Computed values

[DFT-r2SCAN] Mo3Si4 (space group I4/mmm), neutral silicon vacancy (VSi) (10-fold site), 35-atom host supercell, Mo-rich regime: energy of formation = 2.0 eV
[DFT-r2SCAN] Ti5Zn2Ga5 (space group C2/m), neutral zinc vacancy (VZn), 36-atom supercell, referenced to the pure elements: energy of formation = 1.3 eV
[r²SCAN+SOC] Ba8Sr2Ca (space group P-1), neutral strontium vacancy (VSr), 33-atom supercell, referenced to the pure elements (remark: doubtful: it includes the strain energy of another functional's geometry): energy of formation = 1.1 eV
[DFT-HSE06] BaH4P2O8 (space group Pccn), neutral hydrogen vacancy (VH) (site 2 of 2), 60-atom supercell, referenced to the pure elements (remark: doubtful: it includes the strain energy of another functional's geometry): energy of formation = 3.2 eV
[DFT (LDA)] MgV2O2F6 (space group C2), neutral O interstitial, 33-atom cell, from the pure elements (remark: doubtful: it includes the strain energy of another functional's geometry): energy of formation = 0.8 eV
[DFT-HSE06] manganese dioxide (space group Pnnm), neutral oxygen vacancy (VO), 24-atom host supercell, O-rich regime (remark: doubtful: it includes the strain energy of another functional's geometry): energy of formation = 2.2 eV
[DFT-r2SCAN] WRu2Ni (space group P4/mmm), neutral nickel-on-tungsten antisite (NiW), 32-atom supercell, referenced to the pure elements: energy of formation = 1.2 eV
[DFT-r2SCAN] ZrMnZn4 (space group F-43m), neutral manganese vacancy (VMn), 24-atom supercell, referenced to the pure elements: energy of formation = 1.5 eV
[LAK] C15 ZrCr2 (space group Fd-3m), neutral chromium vacancy (VCr), 24-atom host supercell, Cr-rich regime (remark: doubtful: it includes the strain energy of another functional's geometry): energy of formation = 3.1 eV
[DFT-HSE06] RuGaF6 (space group R-3), neutral ruthenium vacancy (VRu), 32-atom supercell, referenced to the pure elements (remark: doubtful: it includes the strain energy of another functional's geometry): energy of formation = 5.1 eV
[optPBE-vdW] Mg3Pb4S3Se4 (space group R3m), neutral lead vacancy (VPb) (site 1 of 4), 42-atom supercell, referenced to the pure elements (remark: doubtful: it includes the strain energy of another functional's geometry): energy of formation = 1.7 eV
[MS-PBEl] KLiHgF6 (space group P312), neutral potassium interstitial (K_i), 27-atom supercell, referenced to the pure elements (remark: doubtful: it includes the strain energy of another functional's geometry): energy of formation = -4.9 eV
[AM05] NaCaYF6 (space group P3), neutral fluorine vacancy (VF) (next to 2 Ca, 8 F, 1 Na and 1 Y), 27-atom supercell, referenced to the pure elements (remark: doubtful: it includes the strain energy of another functional's geometry): energy of formation = 6.7 eV
[DFT-r2SCAN] ZrV4W (space group F-43m), neutral V-on-W antisite, 24-atom cell, from the pure elements: energy of formation = 0.8 eV
[DFT-HSE06] Pd7Cu4In (space group P-1), neutral palladium-on-copper antisite (PdCu) (next to 3 Cu and 9 Pd), 24-atom supercell, referenced to the pure elements (remark: doubtful: it includes the strain energy of another functional's geometry): energy of formation = 0.1 eV
[DFT (LDA)] Nb14WRh (space group Cmmm), neutral carbon interstitial defect (C_i), 32-atom supercell, referenced to the pure elements (remark: doubtful: it includes the strain energy of another functional's geometry): energy of formation = -0.8 eV
[MACE-MPA-0 (machine-learned potential)] BaCoSi (space group P4/nmm), neutral Si vacancy, 24-atom cell, from the pure elements: energy of formation = 2.7 eV
[DFT-PBEsol] magnesium pyrovanadate (space group C2/c), neutral oxygen vacancy (Vac_O) (site 1 of 4), 44-atom supercell, referenced to the pure elements: energy of formation = 5.1 eV
[r²SCAN+SOC] Y3Pd8Cu (space group Cm), neutral palladium vacancy (VPd) (site 2 of 4), 36-atom supercell, referenced to the pure elements (remark: doubtful: it includes the strain energy of another functional's geometry): energy of formation = 1.6 eV
[WC] ZrTi2TaGe2 (space group P4mm), neutral tantalum vacancy (VTa), 24-atom supercell, referenced to the pure elements (remark: doubtful: it includes the strain energy of another functional's geometry): energy of formation = 2.9 eV
[DFT-r2SCAN] Ru3CuAl6 (space group Amm2), neutral aluminum-on-ruthenium antisite (AlRu) (next to 9 Al, 4 Cu and 1 Ru), 30-atom supercell, referenced to the pure elements: energy of formation = 1.7 eV
[DFT-r2SCAN] Ca2SnGeTe4 (space group P2/m), neutral tellurium-on-germanium antisite (TeGe), 32-atom supercell, referenced to the pure elements: energy of formation = 1.4 eV
[DFT-PBEsol] Hf6RuIn2 (space group P-62m), neutral ruthenium-on-hafnium antisite (RuHf) (13-fold site), 27-atom supercell, referenced to the pure elements: energy of formation = 0.6 eV
[TM] YRuPdSi2 (space group I-4m2), neutral H interstitial, 25-atom cell, from the pure elements (remark: doubtful: it includes the strain energy of another functional's geometry): energy of formation = 0.2 eV
[DFT-PBEsol] TiMnFe4 (space group F-43m), neutral Fe vacancy, 24-atom cell, from the pure elements (remark: doubtful): energy of formation = 2.3 eV
[DFT-PBEsol] Hf3SiC (space group Cmcm), neutral silicon vacancy (VSi), 30-atom supercell, referenced to the pure elements: energy of formation = 3.5 eV
[DFT-r2SCAN] TiPdGe (space group P-6m2), neutral titanium-on-palladium antisite (TiPd), 36-atom supercell, referenced to the pure elements: energy of formation = 1.3 eV
[MACE-MPA-0 (machine-learned potential)] spinel MgSc2Se4 (space group Fd-3m), neutral Mg interstitial, 28-atom cell, from the pure elements: energy of formation = 0.2 eV
[DFT-HSE06] UPd5Al2 (space group Fmmm), neutral N interstitial, 32-atom cell, from the pure elements (remark: doubtful: it includes the strain energy of another functional's geometry): energy of formation = 0.8 eV
[DFT-HSE06] BaCu (space group R-3m), neutral barium vacancy (VBa), 28-atom host supercell, Ba-rich regime (remark: doubtful: it includes the strain energy of another functional's geometry): energy of formation = 1.7 eV
[DFT-HSE06] Mg5Rh6Sn (space group C2/m), neutral C interstitial, 36-atom cell, from the pure elements (remark: doubtful: it includes the strain energy of another functional's geometry): energy of formation = 2.0 eV
[r²SCAN+SOC] RaGa2SiSe6 (space group P1), neutral selenium vacancy (VSe) (site 5 of 6), 30-atom supercell, referenced to the pure elements (remark: doubtful: it includes the strain energy of another functional's geometry): energy of formation = 2.1 eV